Pb$_{3}$ZrTi$_{2}$O$_{9}$ in Pm, substitutional Nb impurity at the Ti site (5-fold site), 1/4 substitution by PET-OMat-S+D3(BJ) (machine-learned potential) → substitutional energy 1.54 eV